Compound & Space group & Case & Theory & Remark & Result \\
\hline
trigonal CaMg2AsSb(11-20) slab & P3m1 & t_film = 11.2 Å & CHGNet 0.3.0 (machine-learned potential) & - & surface energy 0.36 J/m^2 \\
monoclinic MnPtSe4 & C2/m & nanosheet, thickness of 2 layers & HSE06 & not the ground state & net magnetization 0.50 μ_B/atom \\
Ga3NPSb & Imm2 & (100) surface, 3.7 Å film & PBEsol & - & density of states within about 0.2 eV of the Fermi energy 0.143 states/eV per atom \\
monoclinic Sc3InAl2N6 & C2/m & neutral In_{Sc} defect (site 2 of 2), 36-atom host supercell & DD-RSH-CAM & - & calculated largest energy gap near the Fermi level 2.962 eV; calculated occupied-unoccupied gap 2.962 eV \\